When a stack of SiO2 on 4H-SiC(1-100) (interface 2) is calculated with TASK (remark: one small model of the interface; the same calculation in HSE06 missed its lab check), the valence band offset (VBM of 4H-SiC less that of amorphous SiO2) is 2.30 eV and the conduction band offset (CBM of amorphous SiO2 less that of 4H-SiC) is 3.24 eV. We ran HISS on HfO2 on Si(110) with a SiO2 interlayer (interface 2, the first interface of SiO2 with HfO2) (remark: one small model of the interface; the same calculation in HSE06 missed its lab check) and found that its valence band offset, VBM of amorphous SiO2 minus VBM of amorphous HfO2 is -1.00 eV and its conduction band step going from amorphous SiO2 up to amorphous HfO2 is -1.19 eV.